Task: estimate the rVV10 result for In2Te5 [C2/m].
Answer: conduction-band effective mass 0.26 mₑ

Q: What does r2SCAN meta-GGA give for Ba3CaSe4 [Cmmm] (remark: doubtful)?
A: The conduction-band effective mass is 0.43 mₑ.